First-principles data

Calculations on ZrCuSiAs-type LaMnAsO with r2SCAN+rVV10 yield an ε_misfit for the best simple lattice match to Fe(001) without symmetry breaking of 1.5 %.